Simulation summary

At the r²SCAN level, Ag$_3$CuF$_8$ (space group No. 166) shows a cell volume per atom of 13 Å^3/atom.
According to r2SCAN+U, Ni$_2$Mn$_3$Sb(PO$_4$)$_6$ (space group No. 1) has a cell volume per atom of 12 Å^3/atom.
According to r2SCAN+rVV10, Sr$_8$Bi$_5$Sb (space group No. 82) has a cell volume per atom of 37 Å^3/atom.
At the r²SCAN level, K$_2$Ac$_2$RhO$_7$ (space group No. 167) shows a cell volume per atom of 16 Å^3/atom.